When Ag3K2CsC6 (C2/m, no. 12) is calculated with mTASK, the computed minimum direct energy gap is 4.011 eV.

We ran PBE0 on Mg4Zn4TeSSe6 (Cm) and found that its computed minimum direct energy gap is 3.018 eV.

When SiSn (F-43m) is calculated with DFT (PBEsol), the computed minimum direct energy gap is 0.618 eV.

When ZrAu4S4 (I-42m, no. 121) is calculated with HSE06 hybrid DFT, the computed minimum direct energy gap is 0.619 eV.

When MgSnS2 (P4/nmm) (on the lattice of MgSnSe2) is calculated with HSE06 hybrid DFT, the computed minimum direct energy gap is 1.728 eV and the median photon energy of the optical transitions is 4.129 eV.

We ran HSE06 hybrid DFT on Cu2GeSSe2 (Cmc21, no. 36) (+3.38% [100]/[010] shear strain) and found that its computed minimum direct energy gap is 1.132 eV, its elastic strain energy is 2.158 meV/atom and its shearing stress is 0.988 GPa.

We ran r2SCAN meta-GGA on strontium dioxide (I4/mmm, no. 139) (under uniaxial strain of -1% in the [100] direction) and found that its computed minimum direct energy gap is 3.484 eV.

We ran HSE06 hybrid DFT on HgZn2S2Te (I-4m2, no. 119) (under an applied pressure of 1.5 GPa) and found that its computed minimum direct energy gap is 1.400 eV and its hole conductivity effective mass (directional harmonic mean) is 0.261 m_0.